Calculated properties

compound, space group, system, theory, energy of formation [eV]
BeZnS₂, Pna2₁, "neutral vacancy on the Zn sublattice (V_Zn), 32-site supercell, all Δμ = 0 relative to the elemental phases", PBEsol, 4.32